{"formula": "amorphous SiC:H with a hydrogen content of 42 at.% (simulation cell Si40C44H60)", "case": "reaction Si-C + HF → Si-F + H-C of one molecule with one Si-C bond, at one 1.89 Å bond picked as typical, with the attacked Si bonded to 4 C, and the leaving C to 2 H and 2 Si at angles of 105°, 107° and 115° to the bond, with the molecule beside it, before it reacts", "xc": "r2SCAN+rVV10", "remark": "the glass is a bond-switching model", "separation between the Si under attack and the departing C [Å]": 1.90, "d(Si–F) between the attacked atom and the F from the molecule [Å]": 4.55, "distance between the F of the molecule and the transferred H [Å]": 0.95, "distance between the leaving C and the transferred H [Å]": 2.00}
{"formula": "amorphous HfO2 with 6.7 OH per nm²", "case": "reaction ZrCp(NMe2)3 → Zr(C5H5)(NMe2)2* + NMe2* (ZrCp(NMe2)3 = (cyclopentadienyl)tris(dimethylamido)zirconium), 1.19 nm² cell, gas at 10 Pa", "xc": "transition-state theory on r2SCAN+rVV10", "remark": "this method missed its lab check on sticking probabilities; a lower path may exist; includes a rearrangement of the surface; one patch of a glass that a learned potential made; the product can fall back, so it assumes a further step that takes 1 s; the saddle may be that of another motion; with estimated vibrations", "base-10 logarithm of the per-site net rate in s⁻¹ at 150 °C, assuming no competing reactions": -15.1, "base-10 logarithm of the per-site net rate in s⁻¹ at 250 °C, assuming no competing reactions": -14.5, "base-10 logarithm of the per-site net rate in s⁻¹ at 350 °C, assuming no competing reactions": -15.1, "base-10 logarithm of the per-site net rate in s⁻¹ at 450 °C, assuming no competing reactions": -15.6}
{"formula": "hydroxylated α-Al2O3(0001) surface with 15.3 bridging OH groups per nm²", "case": "band of the O-H stretch of hydrogen-bonded OH bonded to two Al (the 2nd highest in wavenumber of 4 such; 3 modes per cell) at the reacting site before the step O-H* + O-MoF5* → (O)2MoF4* + HF (earlier: MoF6 binds at O-H and loses F as HF), 1.4 nm² cell", "xc": "rev-vdW-DF2", "remark": "such values missed their lab check in r2SCAN+rVV10", "intensity-weighted centroid of the harmonic frequencies [1/cm]": 3630}
{"formula": "an adlayer of SiH3 on Si-terminated Mo5Si3(110)", "case": "1.01 nm² cell", "xc": "r2SCAN+rVV10//rev-vdW-DF2", "remark": "not checked against measurements; at best metastable in rev-vdW-DF2; a forced packing, past saturation", "adsorbate formation energy averaged over the layer, 9.9 nm⁻², with chemical potentials set by SiH4(g) and H2(g) [eV]": -0.06}
{"formula": "anatase TiO2 with 1 Er for Ti and 1 interstitial H in 8 formula units", "case": "lowest arrangement found, stress-free, space group Cm", "xc": "r2SCAN+rVV10", "remark": "not checked against measurements", "effective coordination number of Er": 5.8, "max. Er displacement from ideal site [Å]": 0.05, "max. O displacement from ideal site [Å]": 0.75, "mean bond distance around H [Å]": 0.972, "minimum H bond distance d_min [Å]": 0.972, "effective coordination number of H": 1}
{"formula": "surface reaction Si3H8* + F* → SiH3SiH2SiH2* + HF* on the Si-terminated NbSi2(10-12) surface", "xc": "r2SCAN+rVV10//rev-vdW-DF2", "remark": "the same calculation in rev-vdW-DF2 missed its lab check; a lower path, on which other bonds change too, may exist; only an estimate, as no saddle converged", "reaction barrier referenced to the separately adsorbed reactants [eV]": 1.84}
{"formula": "product adduct in the gas-phase ligand-exchange reaction of GeCl4 with Al(CH3)3 to give GeCl3CH3 and Al(CH3)2Cl", "case": "singlet", "xc": "ωB97X-D3(BJ)", "S − S(separated reactants) at 298 K and 1 bar [J/(mol K)]": -150.0, "d(Cl–Al) of the additional bond between the reactants [Å]": 2.54, "Mayer bond order of the extra chlorine–aluminum bond connecting the two reactant fragments": 0.34, "sum of Hirshfeld atomic charges Σq over the fragment from reactant 1 [e]": -0.06}
{"formula": "amorphous InGa3Zn2O8 capped with amorphous Al2O3", "case": "O atom (bonded to 3 Al at 1.74 to 1.99 Å; 2.5 Å from the defect's centre; 5.3 Å into the amorphous Al2O3 from the interface) at an O vacancy (charge +2; 5.2 Å into the amorphous Al2O3 from the interface) in a stack", "xc": "PBEsol ΔSCF on HSE06 geometries", "remark": "atoms' shifts narrowly missed their lab check; one small model of the interface; includes this model's interface dipole", "ΔBE(O 1s) vs. the interior mean of defect-free amorphous InGa3Zn2O8 [eV]": 0.45, "initial-state O 1s CLS vs. the mean line of the defect-free a-InGa3Zn2O8 interior [eV]": -0.51, "core-hole screening part of the oxygen 1s XPS peak shift from the mean position inside the defect-free amorphous InGa3Zn2O8 layer [eV]": 0.96}
{"formula": "low-density amorphous structure of InGaZnO4 at 4.75 grams per cubic centimetre", "case": "In atom (bonded to 5 O; 3.65 Å from the defect) at interstitial H (charge +1; as a hydroxyl; nearest metals Ga at 2.6 Å, In at 2.8 Å, Ga at 2.9 Å, Zn at 3.0 Å and Zn at 3.4 Å)", "xc": "HSE06 on r2SCAN geometries", "remark": "such values missed their lab check, which had only other elements; a learned potential made the glass; the sign means little, as η is near 1", "¹¹⁵In quadrupolar coupling constant C_Q [MHz]": 284}
{"formula": "O-vacancy defect near the interface of an amorphous SiO2 film on amorphous InGaZnO4 (model #2)", "case": "0.5 Å into the amorphous InGaZnO4 from interface 2, total charge +2, reaction: H in the O vacancy + H on a nearby anion → the vacancy + H2", "xc": "HISS", "remark": "one path at one site in one model; an end point may not be fully relaxed; more than one step, with one saddle converged; not checked against measurements", "forward activation energy [eV]": 2.55}
{"formula": "amorphous SiO2 with 4.1 OH per nm²", "case": "C atom (in C3H8ClOSi; bonded to 3 H and C) of the adsorbed product of the step O-Si(nPr)Cl2* + H2O → O-Si(nPr)Cl(OH)* + HCl (earlier: Si(nPr)Cl3 binds at O-H and loses Cl as HCl), coverage 0.69 per nm²", "xc": "PBEsol ΔSCF on r2SCAN+rVV10 geometries", "remark": "its lab check passed, but had no case like this; one small patch, and a learned potential made the glass; the surface is metastable, as it has a lower form; the product may have lower forms", "C 1s XPS binding energy referred to the vacuum level of the surface before adsorption and calibrated to a single measured peak [eV]": 290.11}
{"formula": "a-InGaZnO (In:Ga:Zn = 5:1:3)", "case": "In atom (with a share of the trapped electrons; neighbours O at 2.15, 2.15, 2.22 and 2.28 Å; nearest metal Ga at 2.67 Å; 2.69 Å from the defect) at interstitial H (charge -1; as a hydroxyl; nearest metals Ga at 2.4 Å, In at 2.4 Å, In at 2.7 Å, Ga at 2.9 Å and In at 2.9 Å)", "xc": "LAK on r2SCAN geometries", "remark": "such values missed their lab check, which had only other elements; a learned potential made the glass; the structure isn't a minimum in HSE06; metals trap two of the electrons, and in HSE06 such forms are almost never as stable as charge +1; includes a lasting rearrangement of the glass", "¹¹⁵In quadrupolar coupling constant C_Q [MHz]": -305, "quadrupolar asymmetry parameter ηQ": 0.55}
{"formula": "w-AlN with 25% Y on the cation sublattice, ordered as complete columns parallel to c", "case": "stress-free, Al36Y12N48 cell", "xc": "HSE06 hybrid DFT", "open-circuit longitudinal sound velocity along the c axis [km/s]": 8.92}
{"formula": "He + N system (two neutral atoms in free space)", "case": "lowest electronic state found, relative to the separate atoms", "xc": "scalar-relativistic MP2", "remark": "not checked against measurements", "E_int at R = 1.2 Å [eV]": 3.971, "E_int at R = 1.3 Å [eV]": 3.455, "E_int at R = 1.4 Å [eV]": 2.458, "E_int at R = 1.5 Å [eV]": 1.734, "E_int at R = 1.6 Å [eV]": 1.213, "E_int at R = 1.8 Å [eV]": 0.580}
{"formula": "ZB gallium arsenide", "case": "Cr_Ga defect, charge -1, 4 unpaired electrons, no free-carrier scattering", "xc": "HSE06 (partly with r2SCAN force constants) + T-matrix and Boltzmann transport", "remark": "the same calculation in r2SCAN missed its lab check on dopants that give free carriers; the defect's scattering is probably a little low; leaves out scattering by the defect's spin or reorientation; rough, as its electronic state depends on the k-points", "threshold defect concentration (10% decrease in lattice thermal conductivity κ_lat, 300 K) [per cm³]": 1.9e+18, "threshold defect concentration (50% decrease in lattice thermal conductivity κ_lat, 300 K) [per cm³]": 5e+19}
{"formula": "the gas-phase reaction Pt(MeCp)(CH3)3 → Pt(MeCp)(CH3) + C2H6", "xc": "transition-state theory on PBE0-D3(BJ) with Lindemann falloff", "remark": "the same calculation in ωB97M-V missed its lab check on main-group rates", "lg(k/s⁻¹) at 300 °C in 100 Pa of N2": -4.5}
{"formula": "the reaction Ru(cymene)(chd)* → Ru(cyclo[C(CH(CH3)2)CHCHC(CH2)CHCH])(chd)* + H* on Ru(0001) precovered with 3.8 NH per nm²", "case": "1.59 nm² cell, chd: 1,3-cyclohexadiene, cymene: p-cymene", "xc": "rev-vdW-DF2", "remark": "this method missed its lab check on clean surfaces' barriers", "Ea from the adsorbed reactant [eV]": 0.38}
{"formula": "Al", "sg": "Fm-3m", "case": "free-standing 2.3 nm thick (111) film, 10 atomic layers", "xc": "RPBE on rescaled r2SCAN geometries", "DOS at EF [states/(eV atom)]": 0.389}
{"formula": "4H-SiC (space group P6₃mc) in which Bi replaces 2.08% of the Si atoms (1.0×10²¹ cm⁻³)", "case": "periodic array of neutral dopants, site beside 4 C (quasi-cubic), at the undoped r2SCAN lattice, site symmetry 3m, no spin-orbit coupling", "xc": "LAK on r2SCAN geometries", "remark": "not checked against measurements; another form is close in energy, and other methods may prefer it", "mean energy of the minority-spin Bi s level in the conduction band (above the valence band edge) [eV]": 3.14, "bottom of the minority-spin Bi s level in the conduction band (above the valence band edge) [eV]": 2.89, "top of the minority-spin Bi s level in the conduction band (above the valence band edge) [eV]": 3.34, "filling of the minority-spin Bi s level in the conduction band [%]": 5.0, "share on Bi of the minority-spin Bi s level in the conduction band [%]": 29}
{"formula": "p(2×1)-O/Mo(110) (0.5 ML, threefold hollow)", "case": "O atom (in C5O5W; bonded to C; O-C 1.15 Å; one of 3 alike) of reacted W(CO)6 (split into C5O5W (on Mo and O) and CO (on Mo)), coverage 0.89 per nm²", "xc": "RPBE ΔSCF on r2SCAN+rVV10 geometries", "remark": "its lab check passed, but had no case like this; other products may be lower", "O 1s BE (vs. EF, one-point calibration to experiment) [eV]": 532.43}
{"formula": "bromellite (beryllium oxide)", "case": "B_i defect", "xc": "r2SCAN meta-GGA", "Q_Bader(B), q = +1 [e]": 0.77, "Q_Bader(B), q = 0 [e]": 0.01, "Q_Bader(B), q = -1 [e]": -0.69, "Q_Bader(B), q = -3 [e]": -2.23}
{"formula": "pristine W(110)", "case": "tetrakis(tert-butoxo)hafnium adsorbed on a full inhibitor layer of 3-hexyne (bound by hexyne → C6H9* + ½ H2; 3.4 per nm²), 1.48 nm² cell", "xc": "transition-state theory on optB88-vdW//r2SCAN+rVV10", "remark": "not checked against measurements; with estimated vibrations", "log10[k_des,mol (s⁻¹)] at 150 °C": 8.7, "log10[k_des,mol (s⁻¹)] at 250 °C": 11.0, "log10[k_des,mol (s⁻¹)] at 350 °C": 12.6}
{"formula": "aqueous [Fe(NO3)3(H2O)2]", "case": "pentagonal bipyramidal, sextet, ligand bound by 5 O; ligand, in any protonation state: nitrate", "xc": "B3LYP-D4/C-PCM with 12 explicit outer waters", "average Fe–O(ligand) bond length [Å]": 2.151, "average iron–water bond length [Å]": 2.023, "number of solute–outer water hydrogen bonds with the solute as donor": 4, "number of hydrogen bonds accepted from outer-sphere water molecules": 4}
{"formula": "diamond cubic silicon", "sg": "Fd-3m, no. 227", "case": "Hf_i diffusion, path: the lowest for long-range travel, charge 0", "xc": "HSE06 hybrid DFT", "remark": "a change of spin could lower the barrier", "diffusion energy barrier [eV]": 2.29}
{"formula": "Ni2Al3", "sg": "P-3m1, no. 164", "case": "Cl substituting for Ni in an off-center position", "xc": "DFT (PBEsol)", "remark": "not checked against measurements", "ΔEf relative to the most stable Cl site (Ni-rich limit set by E_f = 0 for a native defect) [eV]": 0.00, "ΔEf relative to the most stable Cl site (Al-rich limit set by E_f = 0 for a native defect) [eV]": 0.00, "ΔEf relative to the most stable Cl site (midpoint chemical potentials) [eV]": 0.00}
{"formula": "substitutional nitrogen impurity (N_O) in amorphous In-Ga-Zn-O of composition In:Ga:Zn = 2:1:2", "case": "at an O site originally bonded to Ga at 1.82 Å, In at 2.17 Å, In at 2.27 Å, In at 2.31 Å", "xc": "DD-PBE0", "remark": "a learned potential made the glass; not checked against measurements, and a related check on crystals missed; a single hole may be bound too weakly; one site in one model", "E_CBM - E(+/0) [eV]": 1.30, "E_CBM - E(0/-) [eV]": 1.68, "E(+/0) - E_VBM [eV]": 1.85, "E(0/-) - E_VBM [eV]": 1.47}
{"formula": "gas-phase dissociative ionization e⁻ + isoprene → CH2CHC(CH2)2⁺ (rearranged) + H + 2 e⁻", "case": "parent molecule: 2-methyl-1,3-butadiene", "xc": "r2SCAN-D4//ωB97X-D3(BJ)", "thermochemical threshold at 0 K [eV]": 11.59}
{"formula": "amorphous In-Ga-O with In:Ga = 3:1", "case": "O atom (bonded to 1 In and 2 Ga; 3.50 Å from the defect) at interstitial H (charge -1; as a hydroxyl; nearest metals In at 2.4 Å, In at 2.5 Å, In at 2.6 Å, Ga at 2.9 Å and In at 2.9 Å)", "xc": "HSE06 on r2SCAN geometries", "remark": "such values missed their lab check; a learned potential made the glass; it may ionize in a larger cell; metals trap two of the electrons, and in HSE06 such forms are almost never as stable as charge +1", "NQCC C_Q for ¹⁷O [MHz]": 5.36}
{"formula": "single Y atom on free-standing monolayer 1H-MoS2 with a V_MoS3 vacancy complex (one Mo and three neighbouring S, cut from the upper face)", "case": "where it lands from above", "xc": "r2SCAN+rVV10", "remark": "this method missed its lab check", "vertical displacement from the sheet midplane, upward positive [Å]": 0.75}
{"formula": "gas-phase ion-pair formation e⁻ + Ni(CO)(PMe3) → Ni(CO)⁻ + PMe3⁺ + e⁻", "xc": "B2GP-PLYP-D3(BJ)//ωB97X-D3(BJ)", "remark": "not checked against measurements", "thermochemical threshold at 0 K [eV]": 9.18}
{"formula": "bare molybdenum(110) versus amorphous SiO2, OH coverage 4.1 nm⁻²", "case": "initial uptake of Mo(CO)6 after the inhibitor acetylacetone (enol) (100 Pa; a layer with a one-molecule gap in each cell wherever it stays), precursor at 10 Pa", "xc": "transition-state theory on optB88-vdW//r2SCAN+rVV10 (no better than guessing on published processes)", "remark": "r2SCAN+rVV10 missed its lab check on sticking probabilities; first steps on ideal surfaces, not a film's selectivity; one patch of a glass that a learned potential made; the slab has a lower form; this approach missed its lab check on selectivity; uptake on Mo(110) is rough", "log10 of the ratio of the uptake rate on Mo(110) to that on SiO2 at 150 °C": 7.1, "log10 of the ratio of the uptake rate on Mo(110) to that on SiO2 at 250 °C": 6.1, "log10 of the ratio of the uptake rate on Mo(110) to that on SiO2 at 350 °C": 4.8}
{"formula": "monoclinic gallium oxide", "case": "O_i-O_i, charge 0, on the O site with 3 Ga at 1.84 to 1.94 Å", "xc": "r2SCAN meta-GGA", "q_Bader(O) for one atom 3.5 Å from the defect center [e]": -1.30, "mean Bader charge on 2 O atoms at 3.6 Å from the defect centre [e]": -1.29, "q_Bader(Ga) for one atom 3.7 Å from the defect center [e]": 1.92, "partial charge q from Bader analysis of one Ga atom 3.8 Å away from the defect center, the lower in signed value of 2 types there [e]": 1.92, "q_Bader(Ga) for one atom 3.8 Å from the defect center (higher of 2 distinct values at this distance) [e]": 1.99, "q_Bader(Ga) for one atom 3.9 Å from the defect center [e]": 1.99}